DFT results

VOCl [#59], +1.5% biaxial strain in the (001) plane by rVV10 (remark: without LO-TO splitting) -> highest optical phonon frequency at Γ 542 1/cm
ZnRu2La [#194] by MACE-MPA-0 (machine-learned potential) -> polycrystalline shear modulus in the Voigt-Reuss-Hill approximation 13.93 GPa, isotropic Young's modulus in the Voigt–Reuss–Hill (VRH) scheme 40.25 GPa, elastic constant C11 153.4 GPa, elastic constant C12 146.7 GPa, elastic constant C13 83.20 GPa, elastic constant C33 164.9 GPa